First-principles data

Crystal, Symmetry, Theory, Hole mass (harmonic mean over directions) [m_e]
Be2Cd5S6Se, R3m, GGA-PBEsol, 0.408